DFT results

compound & symmetry & method & G [GPa] & Young's modulus [GPa] \\
\hline
calcium nickel hydride Ca$_{2}$Ni$_{2}$H$_{5}$ & P4/mmm & r²SCAN & 52 & 130 \\
rock-salt scandium monosulfide & - & r²SCAN & 59 & 149 \\
perovskite cadmium hafnate & - & r²SCAN & 85 & 223 \\
TiPd$_{3}$Al intermetallic & Cmcm & r²SCAN & 39 & 108 \\